DFT results

formula  case  method  shortest Y-Mo distance from the solute [Å]  Bader charge of the Y solute [e]  Voronoi volume of the Y solute [Å³]
bcc Mo Σ13 (431)[1̄11] symmetric tilt grain boundary containing Y  lowest-energy site, one solute atom per 1.01 nm²  r²SCAN  2.83  1.40  19.6